tetragonal La₆GaSn (space group P4/mmm, tetragonal) / r2SCAN meta-GGA / single-crystal elastic constant C11: 64.1 GPa / single-crystal elastic constant C12: 31.2 GPa / single-crystal elastic constant C13: 29.8 GPa / single-crystal elastic constant C33: 65.5 GPa / single-crystal elastic constant C44: 28.3 GPa / single-crystal elastic constant C66: 28.1 GPa
K2PrErS4 (space group P2/m) / r2SCAN+rVV10 (remark: 4f levels left out) / energy above hull (E_hull): 12 meV/atom / mass per unit volume: 4.04 g cm⁻³
triclinic CaHf₇O₁₅ (space group P-1, triclinic) / r2SCAN meta-GGA / energy above hull (E_hull): 64 meV/atom / cohesive energy: 7.59 eV per atom / mass per unit volume: 9.36 g cm⁻³ / spin-orbit-corrected formation energy per atom: -3.701 eV per atom
monoclinic Zr₈C₂N₃ (space group C2/m, monoclinic) / r2SCAN meta-GGA (remark: metallic, and in good metals electrons carry most of the heat) / electronic thermal conductivity LσT at 300 K (Wiedemann–Franz): 11 W/mK / B/G: 1.88 / longitudinal sound velocity vL: 6.83 km s⁻¹ / shear wave velocity: 3.81 km s⁻¹ / average elastic wave velocity vm: 4.24 km s⁻¹ / Debye temperature: 508 K / amorphous limit of the lattice thermal conductivity: 1.3 W/mK
Pd4Ge3Si (space group Pm) / r2SCAN meta-GGA / spectral reflectance R(λ) at 450 nm: 54 % / spectral reflectance R(λ) at 550 nm: 54 % / spectral reflectance R(λ) at 633 nm: 53 % / spectral reflectance R(λ) at 650 nm: 53 %
Cu2Au2Sn (space group P4/mbm) / r2SCAN meta-GGA / small-sphere absorption in water over the 400–700 nm range: 16 μm²/μm³ / small-sphere absorption in water over the 700–1350 nm range: 2.2 μm²/μm³
Ag2F3 (space group R-3c) / r2SCAN meta-GGA / bandwidth of hyperbolic dispersion: 0.07 eV / average interband contribution to Im(ε) in the 800–2500 nm range: 3.2
Ag3TiF9 (space group Cc) / r2SCAN meta-GGA / calculated direct band gap: 0.40 eV
orthorhombic La₂AuTe (space group Cmcm, orthorhombic) / r2SCAN+rVV10 / L* value: 62 / a*: 8 / CIELAB yellow-blue coordinate b*: 13 / CIELAB chroma: 15
monoclinic Ca₂Cu₂ZrS₅ (space group C2/m, monoclinic) / r2SCAN with spin–orbit coupling / valence-band spin splitting: 0.00 meV / VB spin-splitting coefficient α: 0.00 eV Å / conduction-band spin splitting Δc: 0.00 meV / coefficient α of the linear-in-k spin splitting in the conduction band: 0.00 eV Å
NiPdPuO6 (space group P-31c) / r2SCAN+U / size of the spin moment per nickel atom with spin-orbit interaction included: 1.68 μ_B / size of the spin moment per plutonium atom with spin-orbit interaction included: 1.94 μ_B / net spin moment μS from a spin-orbit calculation: 3.83 μB per formula unit
rhombohedral Mg₆Al₇ (space group R-3m, rhombohedral) / r2SCAN meta-GGA / interband ε2 at 3 eV: 6.7 / interband ε2 at 5 eV: 1.4
tetragonal LaCo₄Ge₆ (space group I-42m, tetragonal) / r2SCAN meta-GGA / single-crystal elastic constant C11: 256 GPa / single-crystal elastic constant C12: 61.7 GPa / single-crystal elastic constant C13: 77.9 GPa / single-crystal elastic constant C33: 286 GPa / single-crystal elastic constant C44: 78.8 GPa / single-crystal elastic constant C66: 23.4 GPa
Mg2PtZn3 (space group R-3m) / r2SCAN meta-GGA / free-carrier plasma frequency: 6.12 eV / square root of the mean-square Fermi velocity: 9.66 ×10⁵ m/s / figure of merit ρ0λ: 13.1 ×10⁻¹⁶ Ω m² / lowest plasma frequency ωp: 5.40 eV / largest principal value of ωp: 6.45 eV / product of bulk resistivity and mean free path (ρ0λ) along the optimal axis: 11.7 ×10⁻¹⁶ Ω m²
AcZrRuO6 (space group P312) / r2SCAN meta-GGA / atomic volume: 15 Å³ per atom
hexagonal Zr₄GeC₃ (space group P6₃/mmc, hexagonal) / r2SCAN meta-GGA / shear modulus: 128 GPa / Young's modulus: 312 GPa / Poisson's ratio: 0.22 / mass per unit volume: 6.62 g cm⁻³ / bulk modulus (K): 182 GPa / elastic anisotropy index Aᵁ: 0.02
Fe4AlSi3 (space group P4/mmm) / r2SCAN meta-GGA / bulk modulus: 260 GPa
triclinic MnFe₂(PO₄)₂·2H₂O (space group P-1, triclinic) / r2SCAN+U shifted to the HSE06 gap / long-wavelength refractive index: 1.73 / electronic dielectric constant: 2.99 / n(589 nm): 1.75 / Δn(λ → ∞): 0.026 / Δn(589 nm): 0.026 / Abbe value: 56
monoclinic AgMnCl₄ (space group C2/c, monoclinic) / r2SCAN+U+rVV10 / mh at 6° to the (100) plane normal: 1.3 m_e / hole eff. mass (6° from c): 4.2 m_e / b-axis hole mass mh,b: 5.6 m_e
LaSbS (space group P4/nmm) / r2SCAN+rVV10 / D(EF): 0.089 per eV per atom
cubic KAg₇Br₁₂ (space group Im-3, cubic) / r2SCAN+rVV10 / formation energy per atom: -0.5 eV per atom
orthorhombic Sc₂Co₂In (space group Immm, orthorhombic) / r2SCAN meta-GGA / Co quadrupolar coupling constant CQ (absolute value): 13.3 MHz / highest-frequency Co NQR line: 2.85 MHz / electric field gradient (EFG) Vzz at indium nuclei: 19.1 ×10²¹ V/m² / In-site field-gradient asymmetry parameter: 0.62 / In quadrupolar coupling constant CQ (absolute value): 356 MHz / highest-frequency In NQR line: 57.4 MHz
tetragonal Mg₂Au₂Sb (space group P4/mbm, tetragonal) / r2SCAN meta-GGA / interband ε2 at 3 eV: 9.4 / interband ε2 at 5 eV: 4.5
monoclinic Cs₃CrCl₇ (space group P2₁/c, monoclinic) / r2SCAN+U+rVV10 / D(EF): 0.53 per eV per atom
Pb3S2Cl2 (space group C2/m) / HSE06 hybrid DFT / calculated direct band gap: 2.28 eV / bandgap calculated with spin–orbit coupling (SOC): 1.91 eV / calculated lowest direct energy gap with spin–orbit effects: 1.99 eV
C14H13NO6Zn (space group P-1) / r2SCAN+rVV10 / electric field gradient (EFG) Vzz at nitrogen nuclei: -5.31 ×10²¹ V/m² / N-site field-gradient asymmetry parameter: 0.11 / N quadrupolar coupling constant CQ (absolute value): 2.63 MHz / highest-frequency N NQR line: 2.04 MHz / electric field gradient (EFG) Vzz at zinc nuclei: -3.26 ×10²¹ V/m² / Zn-site field-gradient asymmetry parameter: 0.88
tetragonal Ba₂PdPt₄In₃ (space group P-4m2, tetragonal) / r2SCAN meta-GGA / bandwidth of hyperbolic dispersion: 0.00 eV / average interband contribution to Im(ε) in the 800–2500 nm range: 35
triclinic C₈H₈Br₂CdN₂S₂ (space group P-1, triclinic) / r2SCAN+rVV10 / single-crystal elastic constant C11: 20.9 GPa / single-crystal elastic constant C12: 6.9 GPa / single-crystal elastic constant C13: 5.6 GPa / single-crystal elastic constant C22: 40.2 GPa / single-crystal elastic constant C23: 11.2 GPa / single-crystal elastic constant C33: 25.7 GPa
monoclinic CH₅ClNO₃PZn (space group P2₁/c, monoclinic) / r2SCAN+rVV10 / shortest N–H bond length: 1.03 Å / shortest H–C bond length: 1.09 Å / shortest P–O bond length: 1.52 Å / shortest Zn–O bond length: 1.93 Å / shortest Zn–Cl bond length: 2.24 Å
triclinic C₁₆H₁₂Cd₃N₂O₁₆ (space group P-1, triclinic) / r2SCAN+rVV10 / single-crystal elastic constant C11: 51.6 GPa / single-crystal elastic constant C12: 11.5 GPa / single-crystal elastic constant C13: 16.9 GPa / single-crystal elastic constant C22: 64.2 GPa / single-crystal elastic constant C23: 34.2 GPa / single-crystal elastic constant C33: 93.0 GPa
rhombohedral AcHIBr (space group R3m, rhombohedral) / r2SCAN+rVV10 / mh* (ab plane): 1.3 m_e / hole effective mass along c: 8.3 m_e
Ti3B3N (space group Cmcm) / r2SCAN meta-GGA / single-crystal elastic constant C44: 187 GPa / single-crystal elastic constant C55: 234 GPa / single-crystal elastic constant C66: 178 GPa